| Formula | Symmetry | System | Theory | Electronic density of states near the Fermi level (within about 0.2 eV) [states/eV per atom] | Spin polarisation near the Fermi level [%] | Maximum site-projected spin moment [Bohr magnetons] |
|---|---|---|---|---|---|---|
| tetragonal Pt6MoNb | #123 | -1% (001) biaxial strain | DFT-r2SCAN | 0.693 | 71.95 | 1.880 |